Computed values

| Formula | Symmetry | Case | Functional | Result |
|---|---|---|---|---|
| La (lanthanum) | - | thin (101̄0)-oriented layer, about 10 Å thick, with Y for the outermost La | GGA-PBEsol | mean nearest-neighbour (NN) spacing 3.463 Å; thickness between the outermost atoms 6.786 Å; shortest interatomic distance between a substituted site and the remainder of the film 3.523 Å |
| FeNi₂ (100) | No. 139 | 5.0 Å film | GGA-PBE | mean nearest-neighbour (NN) spacing 2.417 Å; extent of the slab's atomic coordinates along the surface normal 3.579 Å; separation of the closest pair of atoms 2.392 Å |
| Al3NPAs | Imm2 | (010) surface, 5.5 Å film | r²SCAN | mean nearest-neighbour (NN) spacing 2.115 Å; extent of the slab's atomic coordinates along the surface normal 4.432 Å; separation of the closest pair of atoms 1.880 Å |
| FeB-type titanium monosilicide (100) | No. 62 | 9.7 Å film | GGA-PBEsol | mean nearest-neighbour (NN) spacing 2.442 Å; extent of the slab's atomic coordinates along the surface normal 8.075 Å; separation of the closest pair of atoms 2.368 Å |
| In₃ScTe₄ | - | thin (100)-oriented layer, about 8 Å thick, with Se for the outermost Te | DFT-LDA | mean nearest-neighbour (NN) spacing 2.809 Å; thickness between the outermost atoms 6.737 Å; shortest interatomic distance between a substituted site and the remainder of the film 2.540 Å |
| β-gallium(II) sulfide | - | 2D form, 2 layers | r²SCAN+D3(BJ) | mean nearest-neighbour (NN) spacing 2.326 Å; thickness between the outermost atoms 12.36 Å; average spacing between neighboring layers 7.779 Å |
| As₄OsRu (110) | No. 10 | 5.3 Å film | GGA-PBE | mean nearest-neighbour (NN) spacing 2.429 Å; extent of the slab's atomic coordinates along the surface normal 2.987 Å; separation of the closest pair of atoms 2.416 Å |
| zinc silicate-II (110) | - | 7.5 Å film | GGA-PBEsol | mean nearest-neighbour (NN) spacing 1.700 Å; extent of the slab's atomic coordinates along the surface normal 7.058 Å; separation of the closest pair of atoms 1.595 Å |
| Cd₃Mg₃S₃SeTe₂ (101̄0) | No. 157 | 6.5 Å film | GGA-PBE | mean nearest-neighbour (NN) spacing 2.513 Å; extent of the slab's atomic coordinates along the surface normal 4.936 Å; separation of the closest pair of atoms 2.386 Å |
| C₂MoTa (112̄0) | No. 187 | 7.4 Å film | r²SCAN | mean nearest-neighbour (NN) spacing 2.110 Å; extent of the slab's atomic coordinates along the surface normal 5.791 Å; separation of the closest pair of atoms 2.000 Å |
| VO2 | - | (100) film, about 9 Å thick, with Se for the outermost O | GGA-PBE | mean nearest-neighbour (NN) spacing 1.944 Å; thickness between the outermost atoms 10.34 Å; shortest interatomic distance between a substituted site and the remainder of the film 2.438 Å |
| C₂SiZr (112̄0) | No. 160 | 9.9 Å film | GGA-PBE | mean nearest-neighbour (NN) spacing 1.945 Å; extent of the slab's atomic coordinates along the surface normal 8.705 Å; separation of the closest pair of atoms 1.826 Å |
| Al₄CuTi (100) | No. 129 | 6.0 Å film | GGA-PBE | mean nearest-neighbour (NN) spacing 2.532 Å; extent of the slab's atomic coordinates along the surface normal 5.179 Å; separation of the closest pair of atoms 2.380 Å |
| Al₄GeO₈ (001) | No. 12 | 7.6 Å film | r²SCAN | mean nearest-neighbour (NN) spacing 1.779 Å; extent of the slab's atomic coordinates along the surface normal 6.704 Å; separation of the closest pair of atoms 1.714 Å |
| CGe₂O₂ | No. 119 | 2D form, 5 layers | PBE+D3(BJ) | mean nearest-neighbour (NN) spacing 1.846 Å; thickness between the outermost atoms 29.07 Å; average spacing between neighboring layers 6.220 Å |
| Li₃PS₂Se₂ (100) | No. 113 | 15.4 Å film | GGA-PBE | mean nearest-neighbour (NN) spacing 2.271 Å; extent of the slab's atomic coordinates along the surface normal 14.89 Å; separation of the closest pair of atoms 2.044 Å |